DFT results

When Mg<sub>4</sub>InGa<sub>15</sub> (P4/mmm) is calculated with r2SCAN, the resistivity–mean free path product along the worst axis is 10.2 ×10⁻¹⁶ Ω m².